HSE06-D3(BJ) on r2SCAN+rVV10 geometries predicts that a lone Cl2 molecule on free-standing 2D h-BN with an 16-atom vacancy of four rings in a pyrene arrangement, the pore rim of 10 atoms each carrying one H (the relaxed defect's two sides differ, and one is called the upper, dissociated) (remark: bonds of the sheet break open; the molecule pulls one of the sheet's atoms from its place; HCl comes free of the sheet; one such state, which may not be the lowest) has a calculated zone-center energy gap in a periodic sheet of 122 atoms of 5.54 eV.